DFT results

PBE predicts that Co3Si [Pm-3m] has a largest atomic moment of 0.44 μB, a magnetisation of 0.36 T, a size of the spin polarisation at Fermi level of 47 % and a lead of parallel spins over the best other order of 5 meV per magnetic atom. r2SCAN predicts that CeCuPb [P63mc] has a largest atomic moment of 1.03 μB, a magnetisation of 0.00 T, a size of the spin polarisation at Fermi level of 0.0 % and a lead of parallel spins over the best other order of -7 meV per magnetic atom. r2SCAN predicts that PaOSe [P4/nmm] has a largest atomic moment of 0.74 μB, a magnetisation of 0.20 T, a size of the spin polarisation at Fermi level of 80 % and a lead of parallel spins over the best other order of 5 meV per magnetic atom. r2SCAN gives Nb4VSn2Ge [I4/mcm] a largest atomic moment of 1.60 μB, a magnetisation of 0.00 T, a size of the spin polarisation at Fermi level of 0.0 % and a lead of parallel spins over the best other order of -112 meV per magnetic atom.